Q: What does r²SCAN give for SrZnPH (P4/nmm)?
A: The lowest r2SCAN phonon frequency among zone-center optical and cell-doubling modes is 50 1/cm.

Task: estimate the r²SCAN result for AgTaS3 (Cmcm).
Answer: lowest r2SCAN phonon frequency among zone-center optical and cell-doubling modes 22 1/cm

Q: What does r²SCAN give for CuCsS (Cmcm) (element: Cu)?
A: The lowest r2SCAN phonon frequency among zone-center optical and cell-doubling modes is 16 1/cm.

Q: What does r²SCAN give for Cs3Ir2Br9 (P63/mmc) (element: Cs)?
A: The lowest r2SCAN phonon frequency among zone-center optical and cell-doubling modes is 8 1/cm.